Calculated properties

Calculations on C substituting for O, with H added, near the a-HfO₂/a-InGaZn₄O₇ interface (6.2 Å from interface 1 on the amorphous InGaZn₄O₇ side) with HSE06 (remark: one site in one model; this method missed its lab check) yield an isotropic C-13 hyperfine coupling of the atom with the most spin (charge state +4) of 61.7 MHz.

Calculations on C on O's site with added H near the interface of amorphous SiO2 on β-Ga2O3(-201) (3.2 Å on the β-Ga₂O₃ side of interface 1) with HSE06 (remark: one site in one model; this method missed its lab check) yield an isotropic C-13 hyperfine coupling of the atom with the most spin (charge state +2) of 42.6 MHz.